First-principles data

r2SCAN with semicore states gives an In atom (bonded to 5 O at 2.11 to 2.22 Å) in reduced-density amorphous InGaZnO$_{4}$ (ρ = 5.24 g cm⁻³) (defect-free quenched configuration #1) (remark: such values missed their lab check, which had only other elements; a learned potential made the glass) a quadrupole coupling C_Q of ¹¹⁵In of 242 MHz.
RPBE//r2SCAN+rVV10 gives the reaction O-Ru(EtCp)* + N2H4 → O-Ru(NHNH2)* + EtCpH (co-reactant's ligand exchange; following O-H* + Ru(EtCp)(dmpd) → O-Ru(EtCp)* + Hdmpd; the grafted Ru is bonded to one O and one OH of the surface; dmpd = 2,4-dimethylpentadienyl) on hydroxylated α-cristobalite SiO$_{2}$(101) with 4.9 single silanols per nm² (A = 1.63 nm² per surface cell) (remark: r2SCAN+rVV10 missed its lab check on barriers; a spin crossing wasn't calculated; the reference surface relaxed to a lower form) an activation barrier (from the adsorbed state) of 1.84 eV, a transition-state energy (relative to the separated reactants) of 0.88 eV, a reverse barrier (from an intermediate) of 1.15 eV and an overall barrier (largest rise from any state to a later one, desorption included) of 2.78 eV.